DFT results

Calculations on a Re_Si center in silicon with HSE06 (remark: unreliable, as a larger cell changes the relaxation energy greatly) yield a Franck–Condon shift for electron capture at charge 0 of 0.15 eV.
With DD-r2SCAN, we obtain for S on O's site next to interstitial H in monoclinic HfO2 [P21/c] (on the O site with 3 Hf neighbours at a mean 2.08 Å, net spin 1 μB at charge +2 and 0 μB at charge +1) (remark: it has rearranged away from the named sites; one charge is never the lowest (negative U); such values missed their lab check) a relaxation energy in charge state +2, from the equilibrium geometry of charge state +1 of 1.15 eV, a S (q = +2, from the q = +1 geometry) of 32, an energy of the effective phonon mode at charge +2, 1D configuration coordinate for the +2/+1 transition of 30 meV, a relaxation energy in charge state +1, from the equilibrium geometry of charge state +2 of 1.51 eV, a S (q = +1, from the q = +2 geometry) of 39 and an energy of the effective phonon mode at charge +1, 1D configuration coordinate for the +2/+1 transition of 34 meV.
With r2SCAN, we obtain for In on Ga's site next to a vacancy of Ga in wurtzite GaN [P63mc] (net spin 2 μB at charge +1 and 3 μB at charge 0) (remark: the same atoms are lower as another defect; may be a broken-symmetry spin state; the spin is unsure; such values missed their lab check) a relaxation energy in charge state +1, from the equilibrium geometry of charge state 0 of 0.28 eV, a S (q = +1, from the q = 0 geometry) of 6.6, an energy of the effective phonon mode at charge +1, 1D configuration coordinate for the +1/0 transition of 28 meV, a relaxation energy in charge state 0, from the equilibrium geometry of charge state +1 of 0.29 eV, a S (q = 0, from the q = +1 geometry) of 6.9 and an energy of the effective phonon mode at charge 0, 1D configuration coordinate for the +1/0 transition of 28 meV.
Calculations on the (F_O + Hᵢ) complex in α-alumina (net magnetization 1 μB (q = +3), 0 μB (q = +2), metastable geometry for q = +3) with r2SCAN (remark: the pair isn't bound at some charges; one charge would lose its carrier to a band; from an extrapolated curve; such values missed their lab check) yield a relaxation energy in charge state +3, from the equilibrium geometry of charge state +2 of 1.08 eV and a S (q = +3, from the q = +2 geometry) of 18.
Calculations on the (Ge_Si + P_Si) complex in beta-silicon nitride (total magnetic moment 0 μB for q = +1 and 1 μB for q = 0) with r2SCAN (remark: one charge is never the lowest (negative U); such values missed their lab check) yield a relaxation energy in charge state +1, from the equilibrium geometry of charge state 0 of 1.49 eV, a S (q = +1, from the q = 0 geometry) of 31, an energy of the effective phonon mode at charge +1, 1D configuration coordinate for the +1/0 transition of 44 meV, a relaxation energy in charge state 0, from the equilibrium geometry of charge state +1 of 0.99 eV, a S (q = 0, from the q = +1 geometry) of 21 and an energy of the effective phonon mode at charge 0, 1D configuration coordinate for the +1/0 transition of 40 meV.
Calculations on a Mg_Si center in zincblende silicon carbide (total magnetic moment 2 μB for q = 0 and 1 μB for q = -1) with HISS (remark: such values missed their lab check) yield a relaxation energy in charge state 0, from the equilibrium geometry of charge state -1 of 0.42 eV, a S (q = 0, from the q = -1 geometry) of 6.0, an energy of the effective phonon mode at charge 0, 1D configuration coordinate for the 0/-1 transition of 64 meV, a relaxation energy in charge state -1, from the equilibrium geometry of charge state 0 of 0.46 eV, a S (q = -1, from the q = 0 geometry) of 6.2 and an energy of the effective phonon mode at charge -1, 1D configuration coordinate for the 0/-1 transition of 69 meV.
Calculations on the (Hf_Si + Naᵢ) complex in α-quartz silica (total magnetic moment 0 μB for q = +1 and 1 μB for q = 0) with HSE06 (remark: one charge is never the lowest (negative U); such values missed their lab check) yield a relaxation energy in charge state +1, from the equilibrium geometry of charge state 0 of 1.61 eV, a S (q = +1, from the q = 0 geometry) of 58, an energy of the effective phonon mode at charge +1, 1D configuration coordinate for the +1/0 transition of 23 meV, an energy of the effective phonon mode at charge 0, 1D configuration coordinate for the +1/0 transition of 26 meV and a PL FWHM (0 K, hole capture, initial charge 0) of 0.62 eV.
Calculations on a Se_C center in diamond (carbon) (total magnetic moment 0 μB for q = +2 and 1 μB for q = +1) with HISS (remark: such values missed their lab check) yield a relaxation energy in charge state +2, from the equilibrium geometry of charge state +1 of 0.70 eV, a S (q = +2, from the q = +1 geometry) of 14, an energy of the effective phonon mode at charge +2, 1D configuration coordinate for the +2/+1 transition of 49 meV, a relaxation energy in charge state +1, from the equilibrium geometry of charge state +2 of 0.57 eV, a S (q = +1, from the q = +2 geometry) of 12 and an energy of the effective phonon mode at charge +1, 1D configuration coordinate for the +2/+1 transition of 49 meV.